When an ordered alloy with Zr on 1 of 16 Cu sites in Cu (Fm-3m) (neutral Cu15Zr cell of symmetry Fmmm) is calculated with r2SCAN (remark: good to about 1 Å³), the solute-induced change in volume ΔV per atom of zirconium, referenced to the pure matrix is 11.7 Å³.